Crystal & Space group & Case & Functional & Result \\
\hline
Ba$_{2}$SrPd & Immm, no. 71 & (0 1 0) surface plane, d$_{slab}$ = 6.1 Å & PBEsol & surface energy 0.4 J/m² \\
CaSb & P6$_{3}$/mmc, no. 194 & - & PET-MAD-S 1.6 (machine-learned potential) & formation energy -1.1 eV per atom \\